Calculated properties

formula & space group & functional & root-mean-square Fermi velocity [10⁵ m/s] & plasma frequency along a [eV] & plasma frequency along b [eV] & plasma frequency along c [eV] \\
\hline
Ta2Rh5Ga & Pbam & r²SCAN & 3.58 & 1.44 & 1.54 & 2.05 \\
Al$_{5}$Co & I4/mcm, #140 & r²SCAN & 4.10 & 2.86 & 2.86 & 2.14 \\